DFT results

[HSE] KRuTeO6 (#149), (11-20) surface, t_film = 5.2 Å (remark: not the ground state): average distance from each atom to its closest neighbor = 1.890 angstrom, film thickness t from the outermost nuclear positions = 4.363 angstrom, shortest nearest-neighbor distance = 1.676 angstrom
[r²SCAN] HfCoGe (Pnma), (100) surface, 6.4 Å film: average distance from each atom to its closest neighbor = 2.389 angstrom, film thickness t from the outermost nuclear positions = 6.188 angstrom, shortest nearest-neighbor distance = 2.281 angstrom